DFT results

trigonal La$_4$AsO$_2$ (P3) was studied in r²SCAN+rVV10, where its total magnetic moment per atom equals 0.02 Bohr magnetons per atom.

monoclinic BeGe$_2$P$_2$ (C2) was studied in r²SCAN+rVV10, where its total magnetic moment per atom equals 0.00 Bohr magnetons per atom.

Y4Fe3CoB4 (P-42m) was studied in DFT-PBEsol, where its total magnetic moment per atom equals 0.00 Bohr magnetons per atom.

monoclinic beryllium zirconium oxide BeZr$_2$O$_5$ (P2$_1$/c) was studied in DFT-r2SCAN, where its total magnetic moment per atom equals 0.00 Bohr magnetons per atom.

Within DFT-PBEsol, Rh2Sn6Ge (Pmmn) is found to have a total magnetic moment per atom of 0.00 Bohr magnetons per atom.

Within DFT-r2SCAN, cubic Ti-Pd-Au-In compound TiPdAuIn (F$\bar{4}$3m) is found to have a total magnetic moment per atom of 0.00 Bohr magnetons per atom.

trigonal iron niobium antimonide Fe$_2$NbSb (P3m1) was studied in r²SCAN+rVV10 (remark: the magnetic order is undecided), where its total magnetic moment per atom equals 0.65 Bohr magnetons per atom.

Within r²SCAN+rVV10, RbMo3Se3 (rubidium molybdenum selenide) (P6_3/m) is found to have a total magnetic moment per atom of 0.00 Bohr magnetons per atom.

Ti3AuSb5 (P-421m) was studied in r²SCAN+rVV10, where its total magnetic moment per atom equals 0.00 Bohr magnetons per atom.

Within r²SCAN+U+rVV10, rhombohedral Li$_7$CdMn$_6$S$_7$Br$_7$ (R3) is found to have a total magnetic moment per atom of 0.00 Bohr magnetons per atom.

cubic yttrium arsenide YAs (F$\bar{4}$3m) was studied in DFT-HSE06, where its total magnetic moment per atom equals 0.00 Bohr magnetons per atom.

Within DFT-r2SCAN, HfTc2O6 (hafnium technetium oxide) (C2/m) is found to have a total magnetic moment per atom of 0.00 Bohr magnetons per atom.